compound, case, method, remark, defect effective U parameter centered on charge state -1 [eV], defect effective U parameter centered on charge state -2 [eV]
"V_Al near the Al₀.₂₅Ga₀.₇₅N/GaN(0001) interface, with the Al₀.₂₅Ga₀.₇₅N pseudomorphic", "4.2 Å into Al₀.₂₅Ga₀.₇₅N from interface 1, Ga-face (0001) GaN against Al₀.₂₅Ga₀.₇₅N, site bonded to 4 N", TASK, one site in one model; the same calculation in HSE06 missed its lab check, 0.39, 0.35